compound; symmetry; case; functional; remark; result
GaN; -; beryllium–manganese complex (Be_Ga–Mn_Ga), charge +1, spin 1, about Cs symmetry, nucleus: Mn with 4 N at 1.72 to 1.84 Å, part of the defect and with the most spin; r2SCAN on HSE06 geometries; -; spin density integrated over the atom's Voronoi cell 1.952 electrons
the third transition state in the aqueous cleavage of the Si-N bond of SiF3-N(SiH3)2 (a cluster model of silicon nitride) by H3PO4; -; "1 further explicit water, etchant at 1 mol/L, associative path; at this point: Si-N breaks"; B3LYP-D4/C-PCM; -; "Si(central)–N(leaving) bond length 2.499 angstrom; magnitude of the imaginary wavenumber 135 cm⁻¹"
alpha-Al2O3; -; sodium on the aluminum site (Na_Al), net spin 3 μB at charge +1 and 2 μB at charge 0; r²SCAN; "the spin is unsure; such values missed their lab check"; "effective vibrational energy ħΩ of the charge +1 state along the +1/0 configuration coordinate 44 meV; lattice relaxation energy in charge state 0, starting from the relaxed structure of charge state +1 0.60 eV; Huang–Rhys factor on the q = 0 potential energy surface, starting from the q = +1 structure 7.9; effective vibrational energy ħΩ of the charge 0 state along the +1/0 configuration coordinate 48 meV; FWHM at 0 K of the luminescence from electron capture by a centre of charge +1 0.52 eV"
hydroxylated wurtzite ZnO(0001), with 5.6 bridging OH per nm²; -; "O atom (in C4H9O; bonded to C, and to 2 Zn of the surface) of the adsorbed product of the step OH* + tBuOH → OtBu* + H2O, coverage 0.92 per nm²"; r2SCAN ΔSCF on r2SCAN+rVV10 geometries; "the slab has an unscreened polarization field; the slab's own field lowers the top's lines by roughly 0.2 eV against the substrate's; the product may have lower forms"; "O 1s binding energy (referenced to the vacuum level of the adsorbate-free surface, calibrated to one measured line) 533.98 eV; EB(O 1s) − EB(substrate O 1s) 0.70 eV; initial-state part of BE(O 1s) − BE(substrate O 1s) 0.21 eV"
α-cristobalite SiO2(101) with 4.9 single Si-OH groups per nm²; -; "reaction O-Sb(OEt)2* + Te(SiMe3)2 → O-Sb(OEt)(Te(SiMe3))* + SiMe3(OEt) (ligand swap with a co-reactant; following O-H* + Sb(OEt)3 → O-Sb(OEt)2* + EtOH; the grafted Sb is bonded to one O of the surface), 1.63 nm² cell"; r2SCAN+rVV10; "not checked against measurements; includes a rearrangement after desorption"; desorption energy of the gas-phase product -0.14 eV
amorphous In-Zn-O with In:Zn = 1:1; -; O atom (neighbours In at 2.12 Å (which has 6 O), In at 2.18 Å (6 O), In at 2.27 Å (6 O), In at 2.45 Å (6 O)), defect-free, quenched sample 5, 1 eV broadening, energy scale calibrated to ZnO's measured peak; LAK with a full core hole on r2SCAN geometries; "not checked against measurements; a learned potential made the glass"; "σ_peak (O K-edge absorption, 1st of 3 peaks) 1.33 Mb; O K-edge XANES peak height (absolute cross section, 2nd of 3 peaks) 0.57 Mb; σ_abs at the 3rd of 3 O K-edge peaks 0.70 Mb"
an O vacancy near the interface of amorphous HfO2 on amorphous SiO2 (model 2); -; 5.3 Å into the amorphous SiO2 from interface 1, total charge 0, reaction: Si-Si + H2 → Si-H + H-Si; RPBE + transition-state theory with a kT/h prefactor; "one path at one site in one model; not checked against measurements"; "log10 kf (kf in s⁻¹, ZPE-corrected) at 125 °C -10.2; log10 kf (kf in s⁻¹, ZPE-corrected) at 400 °C -0.5; common logarithm of the zero-point-corrected back-reaction rate in s⁻¹ at 125 °C -18.9; common logarithm of the zero-point-corrected back-reaction rate in s⁻¹ at 400 °C -5.7"
otherwise uncovered Si0.5Ge0.5(001)-2×1, commensurate with the silicon lattice at −2.0% strain; -; "reaction AsH2* → AsH* + H* (decomposition of an adsorbed fragment; the group's H moves to a surface Si atom that is two bonds from its site, and its As atom bonds to a surface Ge atom that is two bonds from its site) at the two atoms of one dimer (Si-AsH2 and Si-H), 2.36 nm² cell"; rev-vdW-DF2//r2SCAN+rVV10; "r2SCAN+rVV10 missed its lab check on barriers; a state with two lone dangling bonds may have a lower, spin-polarized form; its electronic state is in doubt; one random arrangement of the alloy; the reference surface relaxed to a lower form"; reverse barrier 0.46 eV
TiO2; P42/mnm; rutile-type structure, in shear on (001) along [010], other stresses relaxed; r²SCAN; -; deformation energy (1.4% strain in shear) 0.8 meV per atom
a C dangling bond (backed by three C) near the interface of SiO2 on diamond(111); -; 0.9 Å into the diamond from interface 2; TASK; "one site in one model; one charge is only metastable; the same calculation in HSE06 failed its lab check on Si and SiC"; transition level above valence band of diamond (+1/0) -0.55 eV
amorphous In-Ga-O with In:Ga = 1:5; -; "In atom (neighbours O at 2.08, 2.09, 2.15, 2.23, 2.38 and 2.40 Å; nearest metal Ga at 2.96 Å; 6.86 Å from the defect) at an O vacancy holding one H (charge 0; as H on metal; the missing O was bonded to 3 Ga; nearest metals Ga at 2.1 Å, Ga at 2.3 Å, Ga at 2.5 Å, Ga at 3.2 Å and In at 3.4 Å)"; HSE06 on r2SCAN geometries; "a learned potential made the glass; this form is never the stable one in HSE06"; "local s spin magnetization inside the PAW sphere 0.002 electrons; p contribution to the atom's net spin in its projector augmented-wave (PAW) sphere 0.000 electrons; spin-up minus spin-down d occupation in the atom's PAW sphere 0.000 electrons"
Al/Co-terminated CoAl(110) with one Co atom 2.1 Å below the surface replaced by Sc; -; -; BEEF-vdW on rescaled rev-vdW-DF2 geometries; "the same calculation in rev-vdW-DF2 missed its lab check on pure metals; run without spin, though it may be magnetic"; "E_sub (Sc from Sc(s), Co to FM Co(s)) 0.96 eV; impurity segregation energy, E(this site) − E(same site type 4.1 Å deep) -1.14 eV"
monoclinic ZrO2; -; silicon–yttrium complex (Si_Zr–Y_Zr), charge 0, spin 1/2, about C1 symmetry, nucleus: Zr with 7 O at 2.03 to 2.28 Å, 4.24 Å from the atom with the most spin; r2SCAN on HSE06 geometries; "a lower, rearranged state exists; the isotropic part is numerically unsure by about 3 MHz; the isotropic part lacks core polarization; in a test radical the isotropic part was over 25% off the all-electron value"; ⁹¹Zr isotropic hyperfine coupling constant -24.4 MHz
aqueous deprotonation reaction [Sn(C2H3O2)(H2O)3]⁺ → [Sn(C2H3O2)(OH)(H2O)2] + H⁺; -; ligand, in any protonation state: acetate; r2SCAN-D4/SMD//B3LYP-D4 with 12 explicit outer waters; "the same calculation in ωB97M-V/SMD missed its lab check; the method's mean absolute error on like measurements is 2.6 log units"; dissociation constant (pKa, 25 °C) 1.7
amorphous 3:1:1 indium-gallium-zinc oxide; -; "O atom (bonded to 4 In; 3.69 Å from the defect) at an O vacancy (charge +2; the missing O was bonded to 4 In; nearest metals In at 2.2 Å, In at 2.6 Å, In at 2.7 Å, In at 3.1 Å and In at 3.6 Å)"; r²SCAN; "not checked against measurements; a learned potential made the glass; without the cell's charged background, about 0.2 eV higher per unit of positive charge; with the core hole its sign may differ"; "initial-state O 1s core-level shift (CLS) from the mean O binding energy in the defect-free film -0.02 eV; O 1s binding energy shift in the initial-state approximation, relative to the same atom without the defect -0.44 eV"
bare Ru(0001) surface; -; ordered monolayer of the alcohol C10H5F17O (R-OH → RO* + ½ H2, R = 1H,1H,2H,2H-perfluorodecyl); r2SCAN+rVV10 on rev-vdW-DF2 geometries; this kind of calculation missed its lab check; surface coverage that minimizes the energy per molecule (out of 2.27, 2.65 and 3.17) 2.65 molecules/nm²